Calculated properties

r²SCAN run on LaAu2Al3 [P6/mmm] finished: principal EFG component Vzz at the La site = 7.05 ×10²¹ V/m², EFG asymmetry (La) = 0.00, magnitude of the La quadrupole coupling constant = 35.1 MHz, highest nuclear quadrupole resonance frequency of lanthanum = 7.53 MHz, principal EFG component Vzz at the Al site = 0.79 ×10²¹ V/m², EFG asymmetry (Al) = 0.54
r2SCAN+rVV10 run on ZrF4·3H2O [P-1] finished: ⟨q_Bader⟩(Zr) = 2.87 e, ⟨q_Bader⟩(O) = -1.27 e, ⟨q_Bader⟩(H) = 0.66 e, ⟨q_Bader⟩(F) = -0.76 e
r²SCAN run on AgCuZn5 [P4/mmm] finished: wavelength of the dip in R(λ) = 530 nm, reflectance at the dip = 61 %
HSE run on F5S2V [P1] finished: theoretical bandgap = 0.85 eV